Calculated properties

Te<sub>2</sub>O<sub>2</sub>SeS (Pm, no. 6)
functional: LDA (VWN)
remark: doubtful: it includes the strain energy of another functional's geometry
mixing energy relative to TeOSe and TeOS in the P21/m structure: 2.206 meV per atom